Computed values

formula & space group & case & method & result \\
\hline
ordered Cd₀.₅Hg₀.₅Se & P3m1 & - & DFT (PBE) & mean atomic volume 30.2 Å3/atom \\
cubic SrNbO₃ & - & -2% uniaxial deformation along [001] & PET-OMAD-S (machine-learned potential) & E(ε) − E(0) 5.624 meV/atom; stress along the uniaxial loading direction (positive for tension) -7.244 GPa \\